crystal  system  method  remark  ΔZPE of the forward barrier for H [eV]  change in forward barrier height due to zero-point energy, deuterated [eV]  zero-point correction to the reverse barrier with hydrogen [eV]  ΔZPE of the reverse barrier with deuterium [eV]  change in reaction energy due to zero-point energy, for hydrogen [eV]  zero-point energy correction to the reaction energy, with deuterium [eV]
Si3≡Si• dangling bond near the Si2N2O/Si(001) interface  1.0 Å into the Si from interface 2, total charge 0, reaction: Si-H → bare Si + H on a nearby anion  r2SCAN meta-GGA  one path at one site in one model; only H's modes are counted; the same calculation in HSE06 missed its lab check  0.047  0.033  -0.063  -0.045  0.110  0.078
SiO2 on a Si(001) substrate  Si dangling bond (backed by three Si, a model of the Pb1 centre) near the interface, 0.6 Å into the Si from interface 2, total charge 0, reaction: Si-H + NH3 → Si-NH2 + H2  r2SCAN meta-GGA  one path at one site in one model; an end point may not be fully relaxed; more than one step, with one saddle converged; the path dips below its start; only H's modes are counted; not checked against measurements  -0.175  -0.124  -0.015  -0.011  -0.160  -0.113
an O vacancy near the interface of amorphous HfO2 on amorphous InGaZnO4  6.3 Å into the amorphous InGaZnO4 from interface 1, total charge +1, reaction: H in the O vacancy → the vacancy + H on a nearby anion  r2SCAN meta-GGA  one path at one site in one model; only H's modes are counted; not checked against measurements  -0.070  -0.050  -0.193  -0.137  0.123  0.087
a regular Al-O bond near the interface of amorphous Al2O3 on amorphous InGaZn4O7  2.9 Å into the amorphous Al2O3 from interface 1, total charge 0, reaction: Al-O + H2O → Al-OH + H-O  r2SCAN meta-GGA  one path at one site in one model; the bonds that change differ from those named; more than one step, with one saddle converged; only H's modes are counted, with one too many at the saddle; not checked against measurements  0.010  0.007  0.020  0.014  -0.010  -0.007
Si dangling bond back-bonded to three N atoms near the interface of Si3N4 on the polar faces of GaN  1.0 Å into the amorphous Si3N4 from interface 2, the N face, (000-1), of GaN against Si3N4, total charge 0, reaction: Si-H → bare Si + H on a nearby anion  r2SCAN meta-GGA  one path at one site in one model; the bonds that change differ from those named; only H's modes are counted; not checked against measurements  -0.084  -0.059  -0.151  -0.107  0.067  0.048
missing O atom near the interface of amorphous SiO2 with amorphous InGaZnO4  0.8 Å into the amorphous InGaZnO4 from interface 1, total charge +1, reaction: H in the O vacancy → the vacancy + H on a nearby anion  r2SCAN meta-GGA  one path at one site in one model; only H's modes are counted; not checked against measurements  -0.094  -0.067  -0.141  -0.100  0.046  0.033
near-interface V_O for SiO2 on the polar c-plane faces of 4H-SiC  0.4 Å into the amorphous SiO2 from interface 2, the C face, (000-1), of 4H-SiC against SiO2, total charge 0, reaction: Si-C + H2 → Si-H + H-C  r2SCAN meta-GGA  one path at one site in one model; only H's modes are counted; not checked against measurements  -0.010  -0.007  -0.127  -0.090  0.117  0.083
Ga dangling bond back-bonded to three N atoms near the interface of SiO2 on the polar faces of GaN  0.7 Å into the GaN from interface 1, the Ga face, (0001), of GaN against SiO2, total charge +1, reaction: Ga-H + H on an anion → bare Ga + H2  r2SCAN meta-GGA  one path at one site in one model; the end is hardly a minimum; only H's modes are counted, with one too many at the saddle; not checked against measurements  -0.074  -0.052  0.006  0.004  -0.080  -0.057
an O vacancy near the interface of amorphous HfO2 on amorphous SiO2  5.5 Å into the amorphous HfO2 from interface 1, total charge +2, reaction: H in the O vacancy + H on a nearby anion → the vacancy + H2  r2SCAN meta-GGA  one path at one site in one model; the products have a lower arrangement; only H's modes are counted; not checked against measurements  -0.108  -0.077  -0.021  -0.015  -0.088  -0.062
missing O atom near the interface of amorphous HfO2 with amorphous Al2O3  0.1 Å into the amorphous Al2O3 from interface 1, total charge 0, reaction: the O vacancy + H2 → 2 H on its cations  r2SCAN meta-GGA  one path at one site in one model; may include a change elsewhere in the stack; only H's modes are counted, with one too many at the saddle; not checked against measurements  -0.056  -0.040  -0.047  -0.033  -0.009  -0.006
ordinary oxygen site in the vicinity of the interface of amorphous HfO2 on amorphous InGa3Zn2O8  0.7 Å into the amorphous InGa3Zn2O8 from interface 2, total charge +1, reaction: O-H → H on another O, sought towards the channel's middle  r2SCAN meta-GGA  one path at one site in one model; an end point may not be fully relaxed; the path dips below its end; the products have a lower arrangement; only H's modes are counted, with one too many at the saddle; not checked against measurements  -0.028  -0.020  -0.011  -0.007  -0.018  -0.013
an O vacancy near the interface of HfO2/SiO2 on Si(001)  0.1 Å into the amorphous SiO2 from interface 3, the second interface of SiO2 with HfO2, total charge +1, reaction: H in the O vacancy → the vacancy + H on a nearby anion  r2SCAN meta-GGA  one path at one site in one model; only H's modes are counted; not checked against measurements  -0.067  -0.047  -0.134  -0.095  0.067  0.048